[harmonic transition-state theory on rev-vdW-DF2] Al(CH3)2(a) + RuF5(a) → Al(CH3)2F(a) + RuF4(a) on a Ru(0001) surface (remark: this method missed its lab check on barriers; only an estimate, as no saddle converged; a reactant or product has no intact minimum): common logarithm of the rate constant of the forward reaction in s⁻¹ per site, at 200 °C and unit coverages = 13.0, common logarithm of the rate constant of the forward reaction in s⁻¹ per site, at 300 °C and unit coverages = 13.1, common logarithm of the rate constant of the forward reaction in s⁻¹ per site, at 400 °C and unit coverages = 13.1
[rev-vdW-DF2] SiH2 adsorbed on Sc/Si-terminated ScSi(010) (axes c < a < b) (remark: this method missed its lab check; the program warned about an electronic state): formation energy w.r.t. SiH4(g) + H2(g) = -0.76 eV
[LAK on r2SCAN geometries] amorphous InGaZnO4, Zn atom (neighbours O at 1.95, 1.99, 1.99 and 2.22 Å; nearest metal Ga at 3.03 Å; 2.03 Å from the defect) at an O vacancy (charge +1; the missing O was bonded to 1 In, 1 Ga and 2 Zn; nearest metals Ga at 1.9 Å, Zn at 2.0 Å, In at 2.5 Å, Zn at 2.6 Å and Zn at 3.3 Å) (remark: a learned potential made the glass; it may ionize in a larger cell; this form is never the stable one in HSE06): site-projected s spin magnetisation (PAW sphere) = 0.014 electrons, α minus β p-electron population in the atom's PAW sphere = 0.015 electrons, on-site d spin population (PAW sphere) = 0.009 electrons
[rev-vdW-DF2//r2SCAN+rVV10] GaF3(01-12) at its sixfold site, reaction Ga* + 3 F* + 3 HCl(g) → Ga vacancy + GaCl3(g) + 3 HF(g) at a top Ga atom (originally bonded to 6 F), 2.01 nm² cell (remark: r2SCAN+rVV10 missed its lab check on which materials etch): ΔE_rxn per atom removed (overall reaction) = 2.51 eV
[HSE06 on r2SCAN geometries] amorphous In-Ga-Zn-O (In:Ga:Zn = 4:1:1), O atom (neighbours Ga at 1.90 Å (which has 5 O), In at 2.12 Å (5 O), In at 2.17 Å (5 O), In at 2.35 Å (5 O); 3.16 Å from the defect) at an O vacancy (charge +2; the missing O was bonded to 2 In and 2 Zn; nearest metals In at 2.0 Å, Zn at 2.4 Å, In at 2.7 Å, Zn at 2.8 Å and In at 3.4 Å) (remark: such values missed their lab check; a learned potential made the glass; includes a lasting rearrangement of the glass): nuclear quadrupole coupling constant C_Q of ¹⁷O = 2.71 MHz, quadrupolar asymmetry parameter ηQ = 0.37
[r2SCAN ΔSCF on r2SCAN+rVV10 geometries] pristine Ir(111), Ti atom (bonded to 4 F, and to Ir of the surface) of intact adsorbed TiF4, coverage = 0.98/nm2 (remark: not checked against measurements; less sure for a transition metal in a compound): ΔEB(Ti 2p3/2) relative to Ti bound to 4 F in TiF4(g), with the adsorbate-free work function φ added to the Fermi-referenced EB = -5.71 eV, initial-state contribution to ΔCEBE(Ti 2p3/2) w.r.t. Ti bonded to 4 F in an isolated TiF4 molecule, with the work function φ of the adsorbate-free slab added = -1.11 eV, core-hole relaxation component of the titanium 2p3/2 binding energy shift relative to Ti bonded to 4 F in an isolated TiF4 molecule, vacuum-aligned by adding the work function of the adsorbate-free slab = -4.60 eV
[RPBE//rev-vdW-DF2] reaction Pt(acac)* → Pt(CH3C(O)CHC(CH2)O)* + H* on Pt(111), acac: acetylacetonate (remark: this method puts whole depositions too far uphill): energy of reaction with all species adsorbed separately = 0.76 eV
[PBEsol (partly with r2SCAN force constants) + T-matrix and Boltzmann transport] 4H-SiC, Ge replacing C (Ge_C), 4H polytype, hexagonal C site, neutral charge state, orientationally averaged (remark: the same calculation in r2SCAN missed its lab check): threshold defect concentration (10% decrease in lattice thermal conductivity κ_lat, 300 K) = 1.8e+18 cm^-3, threshold defect concentration (50% decrease in lattice thermal conductivity κ_lat, 300 K) = 5e+19 cm^-3
[r2SCAN+rVV10] NH3 over fluorinated m-ZrO2(001) (7.5 F_br per nm²), not dissociated, surface concentration 0.93E14 cm-2: adsorption-induced deformation energy of the surface = 0.21 eV, adsorbate strain energy (distortion/interaction analysis) = 0.01 eV, adsorbate-surface interaction energy relative to the deformed fragments = -1.69 eV, nonlocal dispersion contribution to the adsorption energy = -0.15 eV, adsorption ΔZPE = 0.13 eV, maximum adsorbate vibrational wavenumber (harmonic approximation) = 3568 cm-1
[B2GP-PLYP-D3(BJ)//ωB97X-D3(BJ)] bond scission in a free Mo(CO)(PF3) molecule to form Mo(PF3) and CO (remark: not checked against measurements; a ground state's spin is unsure): bond dissociation energy at 0 K = 2.11 eV
[DFT-r2SCAN] Ge:Si (Fd-3m, [Si] = 3.4×10²⁰ cm⁻³, 0.781% of Ge sites), periodic dopants in the neutral charge state, undoped r2SCAN lattice vectors, spin-orbit effects omitted, bottom of the conduction band taken at L (remark: not checked against measurements): conduction-band velocity normalised to the undoped value, after correction for supercell folding, at the energy to which one electron per dopant would fill the band = 1, conduction-band spectral weight after unfolding, at the energy one electron per impurity atom would reach = 100 %, relative Si weight in conduction-band states at the one-electron-per-dopant filling level = 0.6 %, contribution of the replaced host atom to the conduction band before doping, at the Fermi level for one electron per dopant = 0.8 %
[r2SCAN+rVV10] fluorosilicate glass (SiOF) with 7% F (modelled as Si36F8O68), one Kr atom, at one cell's lowest site, centred 3.19 Å from the nearest atom of the undisturbed glass, closest contact Kr to O 3.27 Å (remark: not checked against measurements; the glass is a bond-switching model): E_sol (vs. free gas, < 0 if bound) = -0.28 eV, zero-point energy (ZPE) contribution to the energy of solution = 0.01 eV
[B2GP-PLYP-D3(BJ)//ωB97X-D3(BJ)] electron-impact ion-pair formation from gas-phase YBr3 giving YBr2⁺ and Br⁻ (remark: not checked against measurements): thermochemical threshold at 0 K = 7.93 eV
[rev-vdW-DF2] Sc-substituted Mo(110) (one host atom replaced in the top layer) (remark: this method missed its lab check on pure metals): ΔE_sub (Sc from Sc(s), Mo to Mo(s)) = -1.21 eV, ΔE_seg (this site minus the equivalent site at 4.4 Å depth) = -0.97 eV
[DFT-HSE06] zinc-blende GaP, Ga vacancy neighboring the H interstitial (V_Ga–H_i), ground-state configuration in each charge state (remark: not checked against measurements): ΔEf (q = -1, EF = E_VBM) at a hydrostatic volume change ΔV/V0 = -1.5% = -45 meV, ΔEf (q = -1, EF = E_VBM) at a hydrostatic volume change ΔV/V0 = +1.5% = 27 meV, E_f(ε) − E_f(0) for charge state q = -1 with EF at the VBM, biaxial strain ε = +2% in the (001) plane, most favorable orientation = -165 meV, formation energy at -1% strain under [110] uniaxial stress relative to the unstrained crystal, charge state -1, energetically most favourable orientation, Fermi level at the valence band maximum = -105 meV, formation energy at +1% strain under [110] uniaxial stress relative to the unstrained crystal, charge state -1, energetically most favourable orientation, Fermi level at the valence band maximum = -52 meV
[transition-state theory on ωB97M-V//r2SCAN+rVV10] a-SiO2 (4.1 OH/nm²), reaction O-H* + Ru(dmpd)2 → O-Ru(dmpd)* + Hdmpd (Ru(dmpd)2 = bis(2,4-dimethylpentadienyl)ruthenium) at a full inhibitor layer of bis(dimethylamino)dimethylsilane (bound by SiMe2(NMe2)2 + H* → SiC4H12N* + C2H7N; 2.1 per nm²), A = 1.45 nm², P = 10 Pa (remark: not checked against measurements; one patch of a glass that a learned potential made; the separated products may be too high; the slab has a lower form; with estimated vibrations): Arrhenius activation energy for desorption of the gaseous product at 250 °C = 0.96 eV, log10 of the desorption rate constant of the gaseous product in s⁻¹ at 250 °C = 10.4
[r2SCAN ΔSCF on r2SCAN+rVV10 geometries] pristine Cu(111), S atom (in CH3S; bonded to C, and to 2 Cu of the surface; one of 2 alike) of reacted Me2S2 (split into 2 × CH3S (on Cu)), coverage = 1.14/nm2 (remark: not checked against measurements; other products may be lower): core-level S 2p3/2 binding-energy shift (relative to S bonded to C and S in gaseous Me2S2, after adding the adsorbate-free surface's work function) = -2.65 eV, initial-state part of the S 2p3/2 shift (relative to S bonded to C and S in gaseous Me2S2, after adding the adsorbate-free surface's work function) = 0.47 eV, final-state (screening) part of the S 2p3/2 shift (relative to S bonded to C and S in gaseous Me2S2, after adding the adsorbate-free surface's work function) = -3.12 eV
[transition-state theory on RPBE//r2SCAN+rVV10] Ge(001)-2×1:H with one Sn substituent at the partner site of the first atom's dimer, reaction H* + H* → H2(g) (recombinative desorption) at neighbouring atoms of two dimers in one row (Ge-H and Ge-H), 2.56 nm² supercell (remark: r2SCAN+rVV10 missed its lab check on barriers): log k (base 10, s⁻¹), 300 °C = 1.3, log k (base 10, s⁻¹), 400 °C = 3.1, log k (base 10, s⁻¹), 500 °C = 4.4
[ωB97M-V//ωB97X-D3(BJ)] gas-phase dissociation MoCp2F⁻ → MoCpF⁻ + Cp (remark: not checked against measurements): reaction energy for dissociation at 0 K = 3.63 eV
[PBE0-D3(BJ)//ωB97X-D3(BJ)] gas-phase ion-pair process e⁻ + TaCl4(OCH2CF3) → TaCl4⁺ + OCH2CF3⁻ + e⁻ (remark: not checked against measurements): thermochemical threshold at 0 K = 8.69 eV
[r2SCAN+rVV10] otherwise H-covered Si(001)-2×1, reaction SiH2Cl2(g) → SiH2Cl* + Cl* (dissociative adsorption; SiH2Cl goes to the Ge atom and Cl to the Si atom) at the two atoms of one dimer (bare Si and bare Ge), 2.36 nm² cell (remark: this method missed its lab check on barriers): Ea from the adsorbed state = 0.12 eV, transition state energy with respect to the isolated reactants = -0.31 eV, reverse barrier = 1.79 eV, overall energy barrier (largest rise from any state to a later one) = 0.12 eV
[r2SCAN+rVV10] methylated silica glass (SiCOH) with three Si atoms per methyl group (simulation cell Si30C10O55H30), reaction Si-O + HCl → Si-Cl + H-O of one molecule with one Si-O bond, one representative site, d(Si–O) = 1.63 Å, ∠Si–O–Si = 144°, attacked Si bound to 3 O + 1 C, leaving O to 2 Si (remark: this method missed its lab check on reaction energies; the glass is a bond-switching model): ΔEr with respect to the isolated gas molecule and the empty glass host (exothermic if < 0) = 1.08 eV
[r2SCAN+rVV10] one Pt atom on free-standing graphene with a divacancy whose 4 rim atoms are replaced by O, where it lands: Bader effective charge of Pt, positive for electron loss = -0.11 e, local magnetic moment on the Pt atom from Hirshfeld partitioning = 0.00 Bohr magnetons, N↑ − N↓ = 0 Bohr magnetons, shortest Pt-C distance = 2.02 Å
[DFT-HSE06] ZrO2:Sm (Pca2₁, 12.5% cation-site substitution, 3.12% of O sites vacant for charge balance), zero stress, single Zr28Sm4O62 SQS, single domain, axis 1 ∥ long axis, axis 3 ∥ P (fluorite reference) (remark: not checked against measurements; a more distorted form of the stress-free polar phase is lower): piezoelectric tensor element e33 = -0.78 C/m2, piezoelectric tensor element e31 = -0.69 C/m2, piezoelectric tensor element e32 = -0.97 C/m2, piezoelectric tensor element e15 = -0.06 C/m2, piezoelectric tensor element e24 = 0.74 C/m2
[ωB97M-V//PBE0-D3(BJ)] gas-phase reaction GeH4 + HF → GeH3F + H2: heat of reaction at 298 K (ΔH, negative if exothermic) = -37.5 kJ/mol, Gibbs free energy of reaction at 298 K and 1 bar = -35 kJ/mol, Gibbs free energy of reaction at 500 K and 1 bar = -34 kJ/mol, Gibbs free energy of reaction at 700 K and 1 bar = -33 kJ/mol
[r2SCAN with HSE06 band edges] beta-Ga2O3 (space group C2/m), interstitial Mo (remark: a lower state may be missing; less sure for a partly filled d or f shell; an unsure finite-size correction; a charge may not be stable; the host's gap may be too narrow): E(4+/3+) - E_VBM = 2.84 eV, E_CBM - E(4+/3+) = 1.36 eV, E(3+/2+) - E_VBM = 2.94 eV, E_CBM - E(3+/2+) = 1.26 eV
[transition-state theory on rev-vdW-DF2//r2SCAN+rVV10] TiN(100) (clean surface), reaction BuNH2 → C4H10N* + H* (by C-H scission, with the H going to the surface's N; BuNH2 = butylamine), A = 1.16 nm², P = 10 Pa (remark: this method missed its lab check on sticking probabilities; with estimated vibrations): lg(k/s⁻¹) for the reaction starting from the adsorbed state, 250 °C = 1.2
[LC-ωPBE-D3(BJ)/SMD//B3LYP-D4 with no outer waters] [Ga(H2O)6]3+ + C2H6O2 = [Ga(C2H6O2)(H2O)4]3+ + 2 H2O (aqueous), ligand, in any protonation state: ethylene glycol (remark: the same calculation in ωB97M-V/SMD missed its lab check; the method's mean absolute error on like measurements is 8.8 log units): log10 of the association constant at 25 °C = 0.3
[RPBE on rescaled rev-vdW-DF2 geometries] substitutional Ir at the Ni site 0.3 Å below the Ni/Si-terminated NiSi(111) surface, unit cell with b < a < c (remark: the same calculation in rev-vdW-DF2 missed its lab check on pure metals): formation energy of substitutional Ir on the Ni site, referenced to solid Ir and ferromagnetic solid Ni = -0.63 eV, ΔE_seg (this site minus the equivalent site at 4.0 Å depth) = -0.23 eV
[ωB97M-V/C-PCM//B3LYP-D4] aqueous-phase Si–N bond scission by HF + H3O⁺ in the SiBN model cluster Si(OH)3-NHBH2, microsolvated by 3 additional H2O, c(preassociated etchant) = 1 mol/L, associative path (remark: this method missed its lab check; in ωB97M-V/SMD it lies below a neighboring minimum, so is no barrier from that side): TS3 free energy referenced to the free reactants (H transfer, 25 °C) = 50.4 kJ/mol, free energy of the Si–N bond-breaking transition state TS4 relative to the isolated reactants at 25 °C = 16.0 kJ/mol
[r2SCAN+rVV10] clean α-Al2O3(0001), etch step *OH + *OH → *O + H2O(g) (H2O forming from OH and a neighbouring OH; once the site has reacted with 2 HCl), 1.37 nm² supercell (remark: not checked against measurements): E_des(product) = 1.39 eV
[HSE06 on r2SCAN+rVV10 geometries] P21/c HfO2, epitaxially strained to the (011) plane of the polar phase at -1% biaxial strain, in its own lowest-energy orientation (remark: not checked against measurements): total energy difference with respect to the Pca2_1 ferroelectric film = -30.3 meV per formula unit